First-principles data

| Formula | System | Method | Remark | Result |
|---|---|---|---|---|
| gas-phase reaction Te(NEt2)2 → TeH(NEt2) + EtN=CHMe | - | ωB97M(2)//PBE0-D3(BJ) | not checked against measurements | ΔH$_{rxn}$ at 298 K 51.0 kJ mol⁻¹ |
| bare rutile TiO2(110) | adsorbed product of the step MoO2Cl2 → MoO2Cl* + Cl*, coverage 0.87 per nm² | r²SCAN on r²SCAN+rVV10 geometries | the product may have lower forms | E$_{vac}$(with adsorbate) − E$_{vac}$(without adsorbate) 0.40 eV |
| one N atom replacing one O atom in a-InGaZnO$_4$ cooled at a rate of 270 K ps⁻¹ | O site coordinated by one Ga (1.83 Å), one Zn (2.02 Å) and two In (2.14, 2.21 Å) in the pristine host | r2SCAN meta-GGA | a learned potential made the glass; not checked against measurements, and a related check on crystals missed; the RPA puts such levels lower in energy; one site in one model | (+1/-1) defect level below the bottom of the conduction band 1.02 eV |
| hydroxylated monoclinic HfO2(-111), with 2.3 terminal OH and 2.3 bridging OH per nm² | surface O atom (bonded to Hf, and to Si of the adsorbate; accepting an H bond from O; level with the adsorbate-free surface's top heavy atom) beside the adsorbed product of the step O-H* + Si2Cl6 → O-Si(SiCl3)Cl2* + HCl (SiCl3 = trichlorosilyl), coverage 0.76 per nm² | PBEsol ΔSCF on r²SCAN+rVV10 geometries | its lab check passed, but had no case like this; the product may have lower forms | binding energy E$_b$ of the oxygen 1s level with respect to the vacuum level of the surface without adsorbates (calibrated to one measured line) 535.32 eV; ΔBE(O 1s) vs. the substrate peak -0.03 eV |